| formula | functional | remark | result |
|---|---|---|---|
| amorphous 92GeO2–8SiO2 (mol%) | r2SCAN+rVV10 | a learned potential made the glass | density 3.425 g/cm³; Young's modulus 46.6 GPa; mean coordination of the cations 4.03; mean bond length 1.740 Å; formation energy -1.81 eV/atom |
| amorphous Zn56Ga29W15 oxide | r2SCAN with HSE06's shift | a learned potential made the glass | calculated Tauc gap 3.65 eV; refractive index at 633 nm 1.983 |
| amorphous Si76B16Zr8 oxynitride with 10% N | r2SCAN+rVV10 | a learned potential made the glass | density 2.463 g/cm³; Young's modulus 69.0 GPa; mean coordination of the cations 3.91; mean bond length 1.647 Å; formation energy -2.72 eV/atom |
| Co68P24Fe8 metallic glass | DFT-r2SCAN | a learned potential made the glass | density 7.822 g/cm³; mean coordination 11.8; mean bond length 2.478 Å; formation energy -0.156 eV/atom |
| amorphous 64ZnO–19SnO2–17SiO2 (mol%) | r2SCAN+rVV10 | a learned potential made the glass | density 5.289 g/cm³; Young's modulus 96.0 GPa; mean coordination of the cations 4.57; mean bond length 1.959 Å; formation energy -1.92 eV/atom |
| a-Ge38Se40Te22 | DFT-r2SCAN | a learned potential made the glass | static dielectric constant 14.4 |
| a-Sb39As23Se38 | DFT-r2SCAN | a learned potential made the glass | static dielectric constant 28.5 |
| a-Si22Ge19As7Se52 | r2SCAN with HSE06's shift | a learned potential made the glass; this method failed a lab check: Tauc gap, between like materials | calculated Tauc gap 1.53 eV |
| a-Zr0.64Hf0.16Al0.12Si0.08O0.871N0.713 | r2SCAN with HSE06's shift | a learned potential made the glass | calculated Tauc gap 3.24 eV; refractive index at 633 nm 2.442 |
| amorphous 72.6SnO2–22.3Ga2O3–5.1In2O3 (mol%) | r2SCAN+rVV10 | a learned potential made the glass | density 6.215 g/cm³; Young's modulus 128 GPa; mean coordination of the cations 5.47; mean bond length 2.027 Å; formation energy -1.83 eV/atom |
| amorphous Si48Sc30Mg22 oxide | a learned potential | - | density 2.872 g/cm³; number density 77.88 atoms/nm³; mean coordination of the cations 4.715 |
| amorphous 34.2Al2O3–45.6ZrO2–20.1TiO2 (mol%) | r2SCAN+rVV10 | a learned potential made the glass | density 4.180 g/cm³; Young's modulus 136 GPa; mean coordination of the cations 5.38; mean bond length 1.962 Å; formation energy -3.38 eV/atom |
| a-Ge26Se45S18Te11 | r2SCAN with HSE06's shift | a learned potential made the glass | refractive index at 1550 nm 2.465 |
| amorphous Ta58Si19Ti16Hf7 oxide | r2SCAN+rVV10 | a learned potential made the glass | density 6.152 g/cm³; Young's modulus 93.6 GPa; mean coordination of the cations 5.30; mean bond length 1.908 Å; formation energy -3.09 eV/atom |
| a-Ge42Sb14Te44 | r2SCAN+rVV10 | a learned potential made the glass | density 5.602 g/cm³; Young's modulus 31.4 GPa; mean coordination 3.04; mean bond length 2.714 Å; formation energy 0.0704 eV/atom |
| amorphous 74.6ZrO2–21.8SiO2–3.6Al2O3 (mol%) | DFT-r2SCAN | a learned potential made the glass | static dielectric constant 17.3 |
| a-Si23Te51Se26 | r2SCAN+rVV10 | a learned potential made the glass | density 4.479 g/cm³; Young's modulus 16.3 GPa; mean coordination 2.50; mean bond length 2.503 Å; formation energy -0.117 eV/atom |
| a-Si14Sb6Te80 | r2SCAN+rVV10 | a learned potential made the glass | density 5.194 g/cm³; Young's modulus 18.0 GPa; mean coordination 2.46; mean bond length 2.704 Å; formation energy 0.0599 eV/atom |
| amorphous 90.1SiO2–5.5Al2O3–4.4Y2O3 (mol%) | r2SCAN+rVV10 | a learned potential made the glass | density 2.525 g/cm³; Young's modulus 72.3 GPa; mean coordination of the cations 4.17; mean bond length 1.719 Å; formation energy -3.04 eV/atom |
| amorphous 26.6Ta2O5–35.4GeO2–24.1TiO2–13.9ZrO2 (mol%) | r2SCAN+rVV10 | a learned potential made the glass | density 5.660 g/cm³; Young's modulus 82.5 GPa; mean coordination of the cations 5.15; mean bond length 1.915 Å; formation energy -2.78 eV/atom |
| a-Ge22S78 | r2SCAN with HSE06's shift | a learned potential made the glass | refractive index at 1550 nm 2.012 |
| a-Ge17As8Se75 | r2SCAN with HSE06's shift | a learned potential made the glass; this method failed a lab check: Tauc gap, between like materials | calculated Tauc gap 1.71 eV |
| amorphous 80Al2O3–20B2O3 (mol%) | r2SCAN+rVV10 | a learned potential made the glass | density 3.036 g/cm³; Young's modulus 152 GPa; mean coordination of the cations 4.36; mean bond length 1.754 Å; formation energy -3.07 eV/atom |
| amorphous 51La2O3–49Ta2O5 (mol%) | DFT-r2SCAN | a learned potential made the glass | static dielectric constant 20.5 |
| a-Zr₀.₈₄Hf₀.₁La₀.₀₆OxNy (N/(N+O) = 0.08) | DFT-r2SCAN | a learned potential made the glass | static dielectric constant 24.2 |
| a-Ge27Te40S33 | r2SCAN+rVV10 | a learned potential made the glass | density 4.311 g/cm³; Young's modulus 18.6 GPa; mean coordination 2.57; mean bond length 2.457 Å; formation energy -0.105 eV/atom |
| amorphous Hf45Ti28La27 oxide | r2SCAN with HSE06's shift | a learned potential made the glass | calculated Tauc gap 4.51 eV; refractive index at 633 nm 2.131 |
| amorphous 73.8ZrO2–19Nb2O5–7.1SiO2 (mol%) | r2SCAN with HSE06's shift | a learned potential made the glass | calculated Tauc gap 4.42 eV; refractive index at 633 nm 2.181 |
| amorphous Al66Zr34 oxide | DFT-r2SCAN | a learned potential made the glass | static dielectric constant 13.1 |
| a-Sb37P15Se26S22 | DFT-r2SCAN | a learned potential made the glass | static dielectric constant 24.4 |
| amorphous Al65Hf35 oxide | DFT-r2SCAN | a learned potential made the glass | static dielectric constant 12.3 |
| a-Si35Te65 | DFT-r2SCAN | a learned potential made the glass | static dielectric constant 11.5 |